DFT results

LuBi2O4I (No. 123) by RPA on RPBE's orbitals, for r2SCAN's lowest face -> γ_RPA 0.40 J/m2
ScZr2Sb (Cmcm) by RPA on RPBE's orbitals, for r2SCAN's lowest face -> γ_RPA 1.02 J/m2
NaCl-type LaBi by RPA on RPBE's orbitals, for r2SCAN+rVV10's lowest face -> γ_RPA 0.64 J/m2
Ti3AlC (No. 221) by RPA on RPBE's orbitals, for r2SCAN's lowest face -> γ_RPA 2.17 J/m2
NbO (Pm-3m) by RPA on RPBE's orbitals, for r2SCAN's lowest face -> γ_RPA 1.80 J/m2
Ru3AuAl4 (Pmmm) by RPA on RPBE's orbitals, for r2SCAN's lowest face -> γ_RPA 2.22 J/m2
Hf2S (P63/mmc) by RPA on RPBE's orbitals, for r2SCAN's lowest face -> γ_RPA 1.63 J/m2
Ta4Ni3 (No. 191) by RPA on RPBE's orbitals, for r2SCAN's lowest face -> γ_RPA 2.59 J/m2
monoclinic ThC2 by RPA on RPBE's orbitals, for r2SCAN's lowest face -> γ_RPA 1.29 J/m2
In4As3P (No. 25) by RPA on RPBE's orbitals, for r2SCAN+rVV10's lowest face -> γ_RPA 0.70 J/m2
fluorite CeO2 by RPA on RPBE's orbitals, for r2SCAN's lowest face -> γ_RPA 0.94 J/m2
Zr2Au (No. 139) by RPA on RPBE's orbitals, for r2SCAN's lowest face -> γ_RPA 1.81 J/m2
CsCl-type RuAl by RPA on RPBE's orbitals, for r2SCAN's lowest face -> γ_RPA 2.58 J/m2
HgSb2 (P-3m1) by RPA on RPBE's orbitals, for r2SCAN's lowest face -> γ_RPA 0.31 J/m2
ThNi2Si2 (No. 139) by RPA on RPBE's orbitals, for r2SCAN's lowest face -> γ_RPA 1.77 J/m2
B2 YCd (No. 221) by RPA on RPBE's orbitals, for r2SCAN's lowest face -> γ_RPA 1.19 J/m2